Calculations on the aqueous cleavage of the Si-N bond of Si(NH2)3-NHSiF3 (a cluster model of silicon nitride) by H3PO4 (3 further explicit waters, etchant at 1 mol/L, associative path) with LC-ωPBE-D3(BJ)/SMD//B3LYP-D4 (remark: this method missed its lab check) yield a ΔG(separated reactants → reactant complex) at 25 °C of -8.8 kJ/mol, a Gibbs free energy of the first transition state (Si-O bond formation) relative to the separated reactants at 25 °C of 19.4 kJ/mol, a relative Gibbs energy of intermediate 1 (adduct, 25 °C, separated reactants = 0) of 16.5 kJ/mol, a G(TS2, 3 H transfers) − G(separated reactants) at 25 °C of 13.5 kJ/mol, a ΔG(separated reactants → adduct Int2) at 25 °C of -48.8 kJ/mol and a Gibbs free energy of TS3 (H transfer) relative to the separated reactants at 25 °C of 12.1 kJ/mol.
Calculations on F⁻-induced V–O bond scission in the V2O5 model cluster VO(OH)2-OVO(OH)2 in water (plus 3 explicit H2O, etchant conc. 1 M, route beginning with attachment of the incoming group to the metal) with PBE0-D3(BJ)/SMD//B3LYP-D4 (remark: this method missed its lab check; includes the metal's uptake of water; the metal may hold too few waters; forms with a further bridge, which can be much lower, were left out) yield a ΔG(separated reactants → reactant complex) at 25 °C of -8.3 kJ/mol, a Gibbs free energy of the first transition state (V-F bond formation and H transfer) relative to the separated reactants at 25 °C of 21.1 kJ/mol, a Gibbs free energy of the first intermediate (bond intact, new non-water ligand on the metal) relative to the separated reactants at 25 °C of -24.6 kJ/mol, a relative free energy of the bond-intact second intermediate bearing a new non-aqua ligand on the metal (25 °C, sum of isolated reactants set to zero) of -1.7 kJ/mol, a relative Gibbs energy of TS3 (V-O scission, 25 °C, separated reactants = 0) of 22.3 kJ/mol and a relative free energy of the product complex (PC) at 25 °C, with the sum of the isolated reactants set to zero of -1.8 kJ/mol.
With PBE0-D3(BJ)/SMD//B3LYP-D4, we obtain for the aqueous oxidation of the Si-Si bond of Si(SiH3)(CH3)(OH)-SiH3 (a cluster model of silicon with carbon) by HO2⁻ (3 additional explicit water molecules, 1 M etchant, stepwise oxidation) (remark: this method missed its lab check) a ΔG(separated reactants → reactant complex) at 25 °C of -12.8 kJ/mol, a Gibbs free energy of the first transition state (Si-O bond formation) relative to the separated reactants at 25 °C of 35.4 kJ/mol, a Gibbs free energy change for forming the intermediate adduct from the separated reactants at 25 °C of 23.2 kJ/mol, a Gibbs energy at 25 °C of the second activated complex (formation of Si–O, scission of Si–Si and O–O, transfer of hydrogen) taking the separated reactants as zero of 22.7 kJ/mol and a relative free energy of the product complex (PC) at 25 °C, with the sum of the isolated reactants set to zero of -517.9 kJ/mol.
With ωB97M-V/C-PCM//B3LYP-D4, we obtain for the aqueous cleavage of the Ge-O bond of Ge(OH)3-OSiH3 (a cluster model of SiGe's oxide) by NH2OH (by its O) (associative pathway, 3 additional explicit waters, etchant concentration 1 mol/L) (remark: this method missed its lab check) a ΔG(separated reactants → reactant complex) at 25 °C of 25.2 kJ/mol, a Gibbs free energy of the first transition state (Ge-O bond formation) relative to the separated reactants at 25 °C of 39.1 kJ/mol, a Gibbs free energy change for forming the intermediate adduct from the separated reactants at 25 °C of 9.8 kJ/mol, a free energy of the second transition state (Ge–O bond breaking and hydrogen transfer) with respect to the isolated reactants at 25 °C of 67.2 kJ/mol and a relative free energy of the product complex (PC) at 25 °C, with the sum of the isolated reactants set to zero of 30.9 kJ/mol.
Calculations on F⁻-induced Al–O bond scission in the Al2O3 model cluster AlF2(H2O)-OAl(OH)2(H2O) in water (plus 3 explicit H2O, etchant conc. 1 M, route beginning with attachment of the incoming group to the metal) with LC-ωPBE-D3(BJ)/SMD//B3LYP-D4 (remark: this method missed its lab check; includes the metal's uptake of water; the metal may hold too few waters; forms with a further bridge, which can be much lower, were left out) yield a ΔG(separated reactants → reactant complex) at 25 °C of -8.4 kJ/mol, a Gibbs free energy of the first transition state (Al-F bond formation and H transfer) relative to the separated reactants at 25 °C of 20.7 kJ/mol, a G_rel of the intermediate after coordination of a new non-water ligand to the metal and before bond cleavage (25 °C, reference: separated reactants) of -45.0 kJ/mol, a free energy of the second transition state (Al–O bond breaking) relative to the isolated reactants at 25 °C of -6.2 kJ/mol and a relative free energy of the product complex (PC) at 25 °C, with the sum of the isolated reactants set to zero of -23.7 kJ/mol.
Calculations on the aqueous cleavage of the Si-Cl bond of SiH3-Cl by HF (3 further explicit waters, etchant at 1 mol/L, associative path) with ωB97M-V/C-PCM//B3LYP-D4 (remark: this method missed its lab check) yield a ΔG(separated reactants → reactant complex) at 25 °C of 26.8 kJ/mol, a Gibbs energy change at 25 °C on going from the separated reactants to transition state 1 (Si-F formation accompanied by 2 H transfers) of 32.5 kJ/mol, a Gibbs free energy change for forming the intermediate adduct from the separated reactants at 25 °C of 18.8 kJ/mol and a relative free energy of the product complex (PC) at 25 °C, with the sum of the isolated reactants set to zero of -3.8 kJ/mol.
Calculations on the Si–F cleavage reaction of Si(OH)3-F with OH⁻ in water (associative pathway, 3 additional explicit waters, etchant concentration 1 mol/L) with ωB97M-V/SMD//B3LYP-D4 (remark: this method missed its lab check) yield a ΔG(separated reactants → reactant complex) at 25 °C of -24.2 kJ/mol, a Gibbs energy change at 25 °C on going from the separated reactants to transition state 1 (Si-O formation accompanied by 2 H transfers) of 23.6 kJ/mol, a Gibbs free energy change for forming the intermediate adduct from the separated reactants at 25 °C of -21.9 kJ/mol, a free energy of the second transition state (Si–F bond breaking) relative to the isolated reactants at 25 °C of -14.8 kJ/mol and a relative free energy of the product complex (PC) at 25 °C, with the sum of the isolated reactants set to zero of -40.4 kJ/mol.
With ωB97M-V/C-PCM//B3LYP-D4, we obtain for the aqueous cleavage of the Si-O bond of SiF3-OSiH3 (a cluster model of SiO2) by HF with H3PO4 (3 further explicit waters, etchant at 1 mol/L, its parts already together, associative path) (remark: this method missed its lab check) a ΔG(separated reactants → reactant complex) at 25 °C of 48.9 kJ/mol, a Gibbs free energy of the first transition state (Si-F bond formation and H transfer) relative to the separated reactants at 25 °C of 50.6 kJ/mol, a relative Gibbs energy of intermediate 1 (adduct, 25 °C, separated reactants = 0) of 16.6 kJ/mol, a relative free energy of TS2 at 25 °C (Si-O bond formation, separated reactants taken as zero) of 46.5 kJ/mol, a ΔG(separated reactants → adduct Int2) at 25 °C of 30.0 kJ/mol and a relative free energy ΔG of the adduct INT3 at 25 °C with the separated reactants as reference of 9.4 kJ/mol.
Calculations on the aqueous cleavage of the Si-O bond of Si(OH)2-O in the ring Si(OH)2O(Si(OH)2O)2 (a cluster model of strained SiO2) by acid hydrolysis with H3O⁺ (associative pathway, 3 additional explicit waters, etchant concentration 1 mol/L) with ωB97M-V/C-PCM//B3LYP-D4 (remark: this method missed its lab check; probably too high, as the hydronium must stay beside the bond) yield a ΔG(separated reactants → reactant complex) at 25 °C of 25.0 kJ/mol, a Gibbs free energy of the first transition state (Si-O bond formation) relative to the separated reactants at 25 °C of 76.0 kJ/mol, a relative Gibbs energy of intermediate 1 (adduct, 25 °C, separated reactants = 0) of 64.5 kJ/mol, a ΔG of TS2 vs. separated reactants (H transfer, 25 °C) of 83.2 kJ/mol, a ΔG(separated reactants → adduct Int2) at 25 °C of 81.0 kJ/mol and a TS3 free energy vs. free reactants (H transfer with Si-O bond rupture, 25 °C) of 84.6 kJ/mol.
Calculations on the aqueous cleavage of the In-O bond of In(OH)2(H2O)-OSn(OH)3 (a cluster model of an oxide of In, Ga, Zn or Sn, such as IGZO or ITO) by OH⁻ (3 further explicit waters, etchant at 1 mol/L, hydrolysis) with r²SCAN-D4/SMD//B3LYP-D4 (remark: this method missed its lab check; includes the metal's uptake of water; the metal may hold too few waters; forms with a further bridge, which can be much lower, were left out) yield a ΔG(separated reactants → reactant complex) at 25 °C of -134.2 kJ/mol, a relative Gibbs free energy of the In–O cleavage TS at 25 °C (separated reactants = 0) of -92.4 kJ/mol and a relative free energy of the product complex (PC) at 25 °C, with the sum of the isolated reactants set to zero of -101.1 kJ/mol.
Calculations on OH⁻-induced splitting of Sn(OH)3-OSn(OH)3 (SnO2 model cluster) at its Sn–O bond under aqueous conditions (1 further explicit water, etchant at 1 mol/L, hydrolysis) with r²SCAN-D4/SMD//B3LYP-D4 (remark: this method missed its lab check; includes the metal's uptake of water; the metal may hold too few waters; with so few waters the separated reactants lie too high, so the etchant seems too reactive; forms with a further bridge, which can be much lower, were left out) yield a ΔG(separated reactants → reactant complex) at 25 °C of -142.3 kJ/mol, a relative Gibbs free energy of the Sn–O cleavage TS at 25 °C (separated reactants = 0) of -98.3 kJ/mol and a relative free energy of the product complex (PC) at 25 °C, with the sum of the isolated reactants set to zero of -102.2 kJ/mol.
With ωB97M-V/C-PCM//B3LYP-D4, we obtain for the Si-N bond-breaking reaction in wet etching of silicon nitride by aqueous H3PO4 plus H3O⁺ (cluster model Si(NH2)3-NHSiH3) (associative route in 1 M pre-associated etchant with 3 extra explicit solvent waters) (remark: this method missed its lab check) a ΔG(separated reactants → reactant complex) at 25 °C of -42.4 kJ/mol, a Gibbs free energy of the first transition state (Si-O bond formation) relative to the separated reactants at 25 °C of -35.1 kJ/mol, a relative Gibbs energy of intermediate 1 (adduct, 25 °C, separated reactants = 0) of -110.6 kJ/mol, a ΔG of TS2 vs. separated reactants (H transfer, 25 °C) of -79.5 kJ/mol, a ΔG(separated reactants → adduct Int2) at 25 °C of -97.4 kJ/mol and a ΔG‡ for Si-O bond formation via TS3 measured from the separated reactants at 25 °C of -78.0 kJ/mol.
With r²SCAN-D4/SMD//B3LYP-D4, we obtain for HF2⁻-induced splitting of Si(OH)3-OSi(OH)3 (SiO2 model cluster) at its Si–O bond under aqueous conditions (associative pathway, 3 additional explicit waters, etchant concentration 1 mol/L) (remark: this method missed its lab check) a ΔG(separated reactants → reactant complex) at 25 °C of -19.2 kJ/mol, a Gibbs free energy of the first transition state (Si-F bond formation and H transfer) relative to the separated reactants at 25 °C of 26.3 kJ/mol, a relative Gibbs energy of intermediate 1 (adduct, 25 °C, separated reactants = 0) of 9.1 kJ/mol, a ΔG of TS2 vs. separated reactants (H transfer, 25 °C) of 15.5 kJ/mol, a ΔG(separated reactants → adduct Int2) at 25 °C of 16.4 kJ/mol and a relative Gibbs energy of TS3 (Si-O scission, 25 °C, separated reactants = 0) of 24.9 kJ/mol.
Calculations on the aqueous cleavage of the Ge-Si bond of GeF3-SiH3 (a cluster model of SiGe) by HF (3 further explicit waters, etchant at 1 mol/L, associative path) with PBE0-D3(BJ)/SMD//B3LYP-D4 (remark: this method missed its lab check) yield a ΔG(separated reactants → reactant complex) at 25 °C of 22.2 kJ/mol, a Gibbs free energy of the first transition state (Ge-F bond formation and H transfer) relative to the separated reactants at 25 °C of 23.3 kJ/mol, a Gibbs free energy change for forming the intermediate adduct from the separated reactants at 25 °C of 10.7 kJ/mol, a Gibbs energy of the second transition state relative to the separated reactants (Ge-O forms, Ge-Si breaks and H transfer, 25 °C) of 180.3 kJ/mol and a relative free energy of the product complex (PC) at 25 °C, with the sum of the isolated reactants set to zero of 2.8 kJ/mol.
Calculations on the aqueous cleavage of the Si-F bond of Si(OSiH3)3-F (a cluster model of fluorinated SiO2) by water (helped by H3PO4) (3 further explicit waters, etchant at 1 mol/L, associative path) with ωB97M-V/SMD//B3LYP-D4 (remark: this method missed its lab check) yield a ΔG(separated reactants → reactant complex) at 25 °C of 35.6 kJ/mol, a Gibbs free energy of the first transition state (Si-O bond formation) relative to the separated reactants at 25 °C of 56.4 kJ/mol, a relative Gibbs energy of intermediate 1 (adduct, 25 °C, separated reactants = 0) of 51.2 kJ/mol, a TS3 free energy vs. free reactants (H transfer with Si-F bond rupture, 25 °C) of 71.5 kJ/mol and a relative free energy of the product complex (PC) at 25 °C, with the sum of the isolated reactants set to zero of 41.3 kJ/mol.
With ωB97M-V/C-PCM//B3LYP-D4, we obtain for the aqueous cleavage of the Si-N bond of Si(SiH3)(NH2)2-NHSiH3 (a cluster model of silicon-rich nitride) by water (associative mechanism, in pure water, 3 extra water molecules treated explicitly) (remark: this method missed its lab check) a ΔG(separated reactants → reactant complex) at 25 °C of 23.2 kJ/mol, a Gibbs free energy of the first transition state (Si-O bond formation) relative to the separated reactants at 25 °C of 76.8 kJ/mol, a relative Gibbs energy of intermediate 1 (adduct, 25 °C, separated reactants = 0) of -0.3 kJ/mol, a ΔG of TS2 vs. separated reactants (H transfer, 25 °C) of 46.1 kJ/mol, a ΔG(separated reactants → adduct Int2) at 25 °C of 39.6 kJ/mol and a relative free energy ΔG of the adduct INT3 at 25 °C with the separated reactants as reference of 27.9 kJ/mol.
With r²SCAN-D4/SMD//B3LYP-D4, we obtain for Si-O bond breaking by aqueous H3PO4 etchant in a SiF3-OB(OH)2 cluster model of BSG (borosilicate glass) (associative pathway, 3 additional explicit waters, etchant concentration 1 mol/L) (remark: this method missed its lab check) a ΔG(separated reactants → reactant complex) at 25 °C of 20.7 kJ/mol, a relative Gibbs energy of intermediate 1 (adduct, 25 °C, separated reactants = 0) of 3.4 kJ/mol, a relative Gibbs energy of TS2 (Si-O formation and H transfer, 25 °C, separated reactants = 0) of 19.4 kJ/mol, a ΔG(separated reactants → adduct Int2) at 25 °C of 2.3 kJ/mol, a relative free energy ΔG of the adduct INT3 at 25 °C with the separated reactants as reference of 10.2 kJ/mol and a Gibbs free energy of the fourth intermediate (adduct) relative to the separated reactants at 25 °C of 18.9 kJ/mol.
Calculations on H3O⁺-mediated hydrolysis of the Si–O bond of the SiO_xN_y model cluster Si(NH2)2(OH)-OSiH3 in water (associative pathway, 3 additional explicit waters, etchant concentration 1 mol/L) with PBE0-D3(BJ)/SMD//B3LYP-D4 (remark: this method missed its lab check) yield a ΔG(separated reactants → reactant complex) at 25 °C of -19.3 kJ/mol, a Gibbs free energy of the first transition state (Si-O bond formation) relative to the separated reactants at 25 °C of 6.1 kJ/mol, a relative Gibbs energy of intermediate 1 (adduct, 25 °C, separated reactants = 0) of -13.7 kJ/mol, a ΔG(separated reactants → adduct Int2) at 25 °C of -4.2 kJ/mol, a Gibbs energy ΔG of transition state 3 (involving 2 hydrogen transfers) at 25 °C referenced to the reactants at infinite separation of -7.2 kJ/mol and a relative free energy ΔG of the adduct INT3 at 25 °C with the separated reactants as reference of -71.0 kJ/mol.
With LC-ωPBE-D3(BJ)/SMD//B3LYP-D4, we obtain for Si–H bond cleavage by aqueous HF in Si(OSiH3)2(SiH3)-H (a cluster model of the native oxide on Si) (associative pathway, 3 additional explicit waters, etchant concentration 1 mol/L) (remark: this method missed its lab check) a ΔG(separated reactants → reactant complex) at 25 °C of 32.6 kJ/mol, a Gibbs energy change at 25 °C on going from the separated reactants to transition state 1 (Si-F formation accompanied by 2 H transfers) of 51.3 kJ/mol, a Gibbs free energy change for forming the intermediate adduct from the separated reactants at 25 °C of 49.7 kJ/mol, a ΔG(separated reactants → TS2) for Si–H bond cleavage with transfer of H at 25 °C of 83.3 kJ/mol and a relative free energy of the product complex (PC) at 25 °C, with the sum of the isolated reactants set to zero of -65.7 kJ/mol.
With PBE0-D3(BJ)/SMD//B3LYP-D4, we obtain for the aqueous cleavage of the Ga-O bond of Ga(OH)F(H2O)-OGa(OH)2(H2O) (a cluster model of Ga2O3) by HF2⁻ (3 further explicit waters, etchant at 1 mol/L, a path on which the metal first binds the new group) (remark: this method missed its lab check; includes the metal's uptake of water; the metal may hold too few waters; forms with a further bridge, which can be much lower, were left out) a ΔG(separated reactants → reactant complex) at 25 °C of -12.9 kJ/mol, a Gibbs free energy of the first transition state (Ga-F bond formation) relative to the separated reactants at 25 °C of 11.5 kJ/mol, a Gibbs free energy of the first intermediate (bond intact, new non-water ligand on the metal) relative to the separated reactants at 25 °C of -25.3 kJ/mol, a relative free energy of TS2 at 25 °C (Ga-F bond formation, separated reactants taken as zero) of -2.3 kJ/mol, a relative free energy of the bond-intact second intermediate bearing a new non-aqua ligand on the metal (25 °C, sum of isolated reactants set to zero) of -42.4 kJ/mol and a relative Gibbs energy of TS3 (Ga-O scission, 25 °C, separated reactants = 0) of -11.0 kJ/mol.
With LC-ωPBE-D3(BJ)/SMD//B3LYP-D4, we obtain for the aqueous cleavage of the Ga-N bond of Ga(OH)2(H2O)-NHGa(OH)2(H2O) (a cluster model of GaN) by H3PO4 (3 further explicit waters, etchant at 1 mol/L, a path on which the metal first binds the new group) (remark: this method missed its lab check; includes the metal's uptake of water; the metal may hold too few waters; forms with a further bridge, which can be much lower, were left out) a ΔG(separated reactants → reactant complex) at 25 °C of -22.5 kJ/mol, a G_rel of the intermediate after coordination of a new non-water ligand to the metal and before bond cleavage (25 °C, reference: separated reactants) of -51.6 kJ/mol, a free energy of the second transition state (Ga–N bond breaking and hydrogen transfer) with respect to the isolated reactants at 25 °C of 18.1 kJ/mol and a relative free energy of the product complex (PC) at 25 °C, with the sum of the isolated reactants set to zero of -55.8 kJ/mol.
With ωB97M-V/SMD//B3LYP-D4, we obtain for Si-Ge bond breaking by H2O in the water-solvated Si(SiH3)2(OH)-GeH3 cluster model of SiGe (direct mechanism in pure water, no adduct, 3 extra explicit H2O) (remark: this method missed its lab check) a ΔG(separated reactants → reactant complex) at 25 °C of 11.9 kJ/mol, a G_rel of the intermediate after bond scission and attachment of a new group to the center (25 °C, reference: separated reactants) of 74.8 kJ/mol and a relative free energy of the product complex (PC) at 25 °C, with the sum of the isolated reactants set to zero of -61.1 kJ/mol.
With LC-ωPBE-D3(BJ)/SMD//B3LYP-D4, we obtain for the aqueous oxidation of the Si-H bond of Si(OSiH3)3-H (a cluster model of silicon's native oxide) by HOCl (3 additional explicit water molecules, 1 M etchant, stepwise oxidation) (remark: this method missed its lab check) a ΔG(separated reactants → reactant complex) at 25 °C of 34.8 kJ/mol, a Gibbs free energy change for forming the intermediate adduct from the separated reactants at 25 °C of 76.2 kJ/mol, a Gibbs energy of the second transition state relative to the separated reactants (H-O forms, Si-H breaks and O-Cl breaks, 25 °C) of 139.7 kJ/mol and a relative free energy of the product complex (PC) at 25 °C, with the sum of the isolated reactants set to zero of -360.2 kJ/mol.
With LC-ωPBE-D3(BJ)/SMD//B3LYP-D4, we obtain for hydrolytic Si–N scission by liquid H2O in a Si(NH2)3-N(SiH3)2 cluster representing silicon nitride (associative mechanism, in pure water, 3 extra water molecules treated explicitly) (remark: this method missed its lab check) a ΔG(separated reactants → reactant complex) at 25 °C of 9.7 kJ/mol, a Gibbs free energy of the first transition state (Si-O bond formation) relative to the separated reactants at 25 °C of 80.1 kJ/mol, a relative Gibbs energy of intermediate 1 (adduct, 25 °C, separated reactants = 0) of -3.8 kJ/mol, a ΔG(separated reactants → adduct Int2) at 25 °C of 49.9 kJ/mol, a relative Gibbs energy of TS3 (Si-N scission, 25 °C, separated reactants = 0) of 62.4 kJ/mol and a relative free energy of the product complex (PC) at 25 °C, with the sum of the isolated reactants set to zero of -47.0 kJ/mol.
Calculations on Hf–O bond cleavage in Hf(OH)3-OHf(OH)3 (a cluster model of HfO2) by HCl in aqueous solution (3 extra explicit H2O, [preassociated etchant] = 1 M, via initial coordination of the entering group to the metal) with ωB97M-V/SMD//B3LYP-D4 (remark: this method missed its lab check; includes the metal's uptake of water; the metal may hold too few waters; forms with a further bridge, which can be much lower, were left out) yield a ΔG(separated reactants → reactant complex) at 25 °C of -118.6 kJ/mol, a Gibbs free energy of the first transition state (Hf-Cl bond formation) relative to the separated reactants at 25 °C of -107.7 kJ/mol, a G_rel of the intermediate after coordination of a new non-water ligand to the metal and before bond cleavage (25 °C, reference: separated reactants) of -147.6 kJ/mol, a free energy of the second transition state (Hf–O bond breaking) relative to the isolated reactants at 25 °C of -90.5 kJ/mol and a relative free energy of the product complex (PC) at 25 °C, with the sum of the isolated reactants set to zero of -98.2 kJ/mol.
With ωB97M-V/C-PCM//B3LYP-D4, we obtain for aqueous-phase Si-C bond scission by acidic hydrolysis (H3O⁺) in the Si(OH)3-C(SiH3)3 cluster model of SiC or SiCO (associative pathway, 3 additional explicit waters, etchant concentration 1 mol/L) (remark: this method missed its lab check; probably too high, as the hydronium must stay beside the bond) a ΔG(separated reactants → reactant complex) at 25 °C of 29.2 kJ/mol, a Gibbs free energy of the first transition state (Si-O bond formation) relative to the separated reactants at 25 °C of 99.9 kJ/mol, a G(TS2) − ΣG(isolated reactants) for Si–C breaking with 3 H transfers at 25 °C of 197.2 kJ/mol and a relative free energy of the product complex (PC) at 25 °C, with the sum of the isolated reactants set to zero of -20.9 kJ/mol.
Calculations on the rupture of the Si–N linkage upon OH⁻ attack on Si(NH2)(OH)2–N(SiH3)2 (a molecular model of silicon nitride) in aqueous media (associative pathway, 3 additional explicit waters, etchant concentration 1 mol/L) with LC-ωPBE-D3(BJ)/SMD//B3LYP-D4 (remark: this method missed its lab check) yield a ΔG(separated reactants → reactant complex) at 25 °C of 2.3 kJ/mol, a Gibbs free energy of the first transition state (Si-O bond formation and H transfer) relative to the separated reactants at 25 °C of 48.5 kJ/mol, a relative Gibbs energy of intermediate 1 (adduct, 25 °C, separated reactants = 0) of 25.0 kJ/mol, a ΔG of TS2 vs. separated reactants (H transfer, 25 °C) of 40.2 kJ/mol, a ΔG(separated reactants → adduct Int2) at 25 °C of 23.8 kJ/mol and a relative free energy ΔG of the adduct INT3 at 25 °C with the separated reactants as reference of 5.8 kJ/mol.
With PBE0-D3(BJ)/SMD//B3LYP-D4, we obtain for the aqueous cleavage of the Si-N bond of SiH(NH2)2-NHSiH3 (a cluster model of hydrogen-rich nitride or polysilazane) by F⁻ (3 further explicit waters, etchant at 1 mol/L, associative path) (remark: this method missed its lab check) a ΔG(separated reactants → reactant complex) at 25 °C of 21.5 kJ/mol, a Gibbs free energy of the first transition state (Si-F bond formation) relative to the separated reactants at 25 °C of 53.9 kJ/mol, a relative Gibbs energy of intermediate 1 (adduct, 25 °C, separated reactants = 0) of 33.5 kJ/mol, a ΔG of TS2 vs. separated reactants (H transfer, 25 °C) of 59.5 kJ/mol, a ΔG(separated reactants → adduct Int2) at 25 °C of 62.7 kJ/mol and a relative Gibbs energy of TS3 (Si-N scission, 25 °C, separated reactants = 0) of 71.8 kJ/mol.
Calculations on the oxidation of the SiGe model compound SiH(GeH3)F–H at the Si–H bond with HO2⁻ in aqueous solution (3 additional explicit water molecules, 1 M etchant, stepwise oxidation) with r²SCAN-D4/SMD//B3LYP-D4 (remark: this method missed its lab check) yield a ΔG(separated reactants → reactant complex) at 25 °C of 21.4 kJ/mol, a Gibbs free energy change for forming the intermediate adduct from the separated reactants at 25 °C of -36.9 kJ/mol, a second transition-state free energy at 25 °C for oxygen–hydrogen bond formation with hydrogen transfer and cleavage of the Si–H and O–O bonds, referenced to infinitely separated reactants of -15.0 kJ/mol and a relative free energy of the product complex (PC) at 25 °C, with the sum of the isolated reactants set to zero of -458.1 kJ/mol.
With r²SCAN-D4/SMD//B3LYP-D4, we obtain for the aqueous cleavage of the Si-N bond of SiF-NH at a corner of the cage Si4(NH)6, whose other corners bear H (a cluster model of silicon nitride) by acid hydrolysis with H3O⁺ (associative pathway, 3 additional explicit waters, etchant concentration 1 mol/L) (remark: this method missed its lab check) a ΔG(separated reactants → reactant complex) at 25 °C of -0.7 kJ/mol, a Gibbs free energy of the first transition state (Si-O bond formation) relative to the separated reactants at 25 °C of 12.5 kJ/mol, a Gibbs free energy change for forming the intermediate adduct from the separated reactants at 25 °C of -24.6 kJ/mol, a ΔG‡ of TS2 (Si–N scission with 3 H transfers, 25 °C) measured from the separated reactants of -24.4 kJ/mol and a relative free energy of the product complex (PC) at 25 °C, with the sum of the isolated reactants set to zero of -132.2 kJ/mol.
With r²SCAN-D4/SMD//B3LYP-D4, we obtain for the aqueous cleavage of the Si-C bond of SiF3-CH3 (a cluster model of a low-k organosilicate) by F⁻ (3 further explicit waters, etchant at 1 mol/L, associative path) (remark: this method missed its lab check) a ΔG(separated reactants → reactant complex) at 25 °C of 33.3 kJ/mol, a Gibbs energy of the first transition state relative to the separated reactants (Si-F forms and Si-O forms, 25 °C) of 88.8 kJ/mol, a Gibbs free energy change for forming the intermediate adduct from the separated reactants at 25 °C of 18.8 kJ/mol, a Gibbs free energy change ΔG on going from the separated reactants to the second TS (Si–C scission and hydrogen transfer) at 25 °C of 107.9 kJ/mol and a relative free energy of the product complex (PC) at 25 °C, with the sum of the isolated reactants set to zero of -106.8 kJ/mol.
Calculations on the aqueous cleavage of the Si-C bond of Si(OSiH3)2(OH)-CH3 (a cluster model of a low-k organosilicate) by water (3 further explicit waters, in pure water, associative path) with ωB97M-V/SMD//B3LYP-D4 (remark: this method missed its lab check) yield a ΔG(separated reactants → reactant complex) at 25 °C of 16.4 kJ/mol, a Gibbs energy change at 25 °C on going from the separated reactants to transition state 1 (Si-O formation accompanied by 2 H transfers) of 112.2 kJ/mol, a Gibbs free energy change for forming the intermediate adduct from the separated reactants at 25 °C of 110.0 kJ/mol, a Gibbs free energy change ΔG on going from the separated reactants to the second TS (Si–C scission and hydrogen transfer) at 25 °C of 206.0 kJ/mol and a relative free energy of the product complex (PC) at 25 °C, with the sum of the isolated reactants set to zero of -69.9 kJ/mol.